{"compound": "wurtzite AlN", "space_group": "P63mc", "system": "Be on Al's site next to a vacancy of N, charge +1, spin 1/2, about Cs symmetry, nucleus: Al with 4 N at 1.88 to 1.91 Å, 3.0 Å from the atom with the most spin, mean of 2 alike", "method": "r2SCAN on HSE06 geometries", "remark": "the isotropic part lacks core polarization", "isotropic ²⁷Al HFCC [MHz]": 10.9, "b(²⁷Al) = (A_∥ − A_iso)/2 [MHz]": 0.91}
{"compound": "sapphire (Al2O3)", "system": "substitutional Mn on the Al site, charge -1, spin 5/2, about C3 symmetry, nucleus: Al with 6 O at 1.85 to 1.99 Å, 3.41 Å from the atom with the most spin, mean of 3 alike", "method": "HSE06 hybrid DFT", "remark": "the isotropic part lacks core polarization", "isotropic ²⁷Al HFCC [MHz]": 1.57, "b(²⁷Al) = (A_∥ − A_iso)/2 [MHz]": 0.56}